We ran optB88-vdW on a germanium-for-gallium substitution (Ge_Ga) in AgGaSTe (space group Cc) (1 in 8) and found that its calculated largest energy gap near the Fermi level is 0.252 eV and its calculated E_LUMO − E_HOMO is 0.000 eV.
When a neutral missing mercury atom (v_Hg) (site 5 of 5) in Hg₅ZnTe₆ (space group P3m1) (48-atom cell, from the pure elements) is calculated with TM (remark: doubtful: it includes the strain energy of another functional's geometry), the defect formation enthalpy ΔH_f is 1.4 eV.
We ran r2SCAN+SOC on an IrCu(1 0 0) slab (space group C2/m) (4.3 Å film) and found that its surface formation energy is 1.9 J/m2.
When Mg substituting for Sc (15-fold site) in Sc5Si3 (space group P63/mcm) (1 in 20) is calculated with r²SCAN, the energy of substitution is 1.1 eV.
We ran PET-OMAD-S (machine-learned potential) on a W₆Ag(112̄0) slab (space group R3̄) (11.9 Å film) and found that its surface formation energy is 4.0 J/m2.
We ran PET-MAD-S 1.6 (machine-learned potential) on a Sc₅SnBi₄(1 1 0) slab (space group I4/m) (6.6 Å film) and found that its surface formation energy is 0.8 J/m2.
When a Ba₂Zn(1 0 1) slab (space group I4/mcm) (5.5 Å film) is calculated with LDA, the surface formation energy is 0.8 J/m2.
We ran optB88-vdW on Lu₄ZrTi₃O₁₄ (space group R3̄m) and found that its conduction-band effective mass is 0.93 m0.
We ran HSE06 on In substituting for Ge (next to 4 Sn) in Sn5Ge7 (space group P3) (1 in 21) and found that its D(E) averaged from about 0.4 eV below to about 0.4 eV above E_F is 0.101 states/eV per atom.
We ran PET-OMat-S (machine-learned potential) on Ta₄Nb₄Ru (space group I4/mmm) and found that its θ_D^el is 241.2 K.
We ran LDA on an aluminum-for-nickel substitution (Al_Ni) in MoNi₂Cu (space group P4/mmm) (1 in 16) and found that its D(E) averaged from about 0.4 eV below to about 0.4 eV above E_F is 0.734 states/eV per atom.
When Sn substituting for Ta in TaZnAl2 (space group P4/mmm) (1 in 8) is calculated with LDA, the D(E) averaged from about 0.4 eV below to about 0.4 eV above E_F is 0.417 states/eV per atom.
When the (11-20) surface of Cd5S3Te2 (space group R3m) (8.6 Å film) is calculated with LDA, the EA is 4.5 eV.
We ran PBEsol on ScRuPtSn (space group I-4m2) and found that its second-order elastic constant C13 is 138.5 GPa, its second-order elastic constant C33 is 268.9 GPa, its second-order elastic constant C44 is 89.24 GPa, its Poisson's ratio (Hill) is 0.298, its polycrystalline longitudinal elastic wave velocity v_l is 5.028 km/s and its transverse elastic wave velocity in the polycrystal is 2.697 km/s.
We ran LDA+U on an iron-for-vanadium substitution (Fe_V) in SrV₂O₅ (space group Pmmn) (1 in 8) (remark: doubtful: the moment doesn't fit the electron count, so bands are partly filled on this k-mesh) and found that its cell spin magnetic moment is 3.635 Bohr magnetons and its largest local magnetic moment (spin contribution) is 3.978 Bohr magnetons.
We ran HSE06 on a neutral missing phosphorus atom (v_P) (site 3 of 4) in HfZr₃P₄ (space group P3m1) (32-atom cell, from the pure elements) (remark: doubtful: it includes the strain energy of another functional's geometry) and found that its defect formation enthalpy ΔH_f is 4.1 eV.
We ran PET-OMat-S (machine-learned potential) on Zr₈C₃N₂ (space group C2/m) (remark: without LO-TO splitting) and found that its highest phonon wavenumber at q = 0 (without LO–TO splitting) is 607 1/cm.
We ran PBEsol on a MgLaAgIn(1 1 0) slab (space group F4̄3m) (10.3 Å film) and found that its surface formation energy is 0.9 J/m2.
We ran MACE-MPA-0 (machine-learned potential) on a NpSe(1 1 0) slab (space group Fm3̄m) (12.1 Å film) and found that its surface formation energy is 1.1 J/m2.
When In₅Sb₃S₃ (space group Pmm2) is calculated with HSE06, the median optical transition energy E_med is 4.433 eV.
When Li₂HgBr₄ (space group I4̄) is calculated with HSE06, the V/N is 30 A^3/atom.
We ran r²SCAN on Sn₆Sb₂TeSe₃ (space group P1̄) and found that its a-axis lattice constant is 4.309 Å, its b lattice parameter is 8.610 Å and its lattice parameter c is 9.660 Å.
We ran HISS on LaFeAl₄ (space group Pmma) and found that its D(E) averaged from about 0.4 eV below to about 0.4 eV above E_F is 0.396 states/eV per atom.
When a neutral missing lanthanum atom (v_La) in LaNi₄Cu (space group P6̄m2) (36-atom cell, from the pure elements) is calculated with PET-OMat-S (machine-learned potential), the defect formation enthalpy ΔH_f is 4.2 eV.
We ran PBEsol on neutral aluminum on the arsenic site (Al_As) in Ga₄AlP₄As (space group I4̄m2) (50-atom cell) (remark: doubtful: the moment doesn't fit the electron count, so bands are partly filled on this k-mesh) and found that its cell spin magnetic moment is 1.852 Bohr magnetons and its largest local magnetic moment (spin contribution) is 0.226 Bohr magnetons.
We ran PBEsol on Co₄Pd₈NiPt₃ (space group R3m) and found that its V/N is 14 A^3/atom.
When A15 Cr is calculated with r2SCAN+SOC, the D(E) averaged from about 0.4 eV below to about 0.4 eV above E_F is 0.704 states/eV per atom.
We ran WC on In₃AlAsSb₃ (space group Amm2) and found that its calculated E_LUMO − E_HOMO is 0.077 eV.
When a neutral Se interstitial in La6SnP2Se3 (space group P-1) (36-atom cell) is calculated with rMS-RPBEl, the D(E) averaged from about 0.4 eV below to about 0.4 eV above E_F is 0.366 states/eV per atom.
When a CsTlCu₂Cl₄(0 1 0) slab (space group I222) (4.0 Å film) is calculated with r²SCAN, the surface formation energy is 0.1 J/m2.
We ran HSE06 on a silver-for-lead substitution (Ag_Pb) in a sheet of PbI₂ (1 in 12) (remark: doubtful: the run may have ended in a false, metastable or unconverged electronic or spin state) and found that its IP is 6.9 eV.
We ran BEEF-vdW on Cd₂MgZnSTe₃ (space group Cm) and found that its calculated band gap is 0.6 eV.